When Ni incorporated on the Ti sublattice in tetragonal strontium titanate (charge -1, spin 1/2, about C1 symmetry, nucleus: Ni with 6 O at 1.90 to 2.06 Å, part of the defect and with the most spin) is calculated with r2SCAN on HSE06 geometries (remark: transition-metal guests' couplings missed their lab check; some of the distortion may be the host's own; the orbital term is left out, and may be large), the ⁶¹Ni anisotropic hyperfine interaction constant b (A_∥ = a + 2b) is -65.3 MHz.
We ran HSE06 on Ni incorporated on the Si sublattice in zincblende silicon carbide (3C polytype, charge +1, spin 1/2, about C3v symmetry, nucleus: Ni with 4 C at 1.92 to 1.93 Å, part of the defect and with the most spin) (remark: transition-metal guests' couplings missed their lab check; the orbital term is left out, and may be large) and found that its ⁶¹Ni anisotropic hyperfine interaction constant b (A_∥ = a + 2b) is -42.3 MHz.
When Ni incorporated on the La sublattice in A-type lanthanum oxide (charge 0, spin 3/2, about C3v symmetry, nucleus: Ni with 4 O at 1.86 to 1.94 Å, part of the defect and with the most spin) is calculated with HSE06 (remark: transition-metal guests' couplings missed their lab check; the orbital term is left out, and may be large), the ⁶¹Ni anisotropic hyperfine interaction constant b (A_∥ = a + 2b) is 21.0 MHz.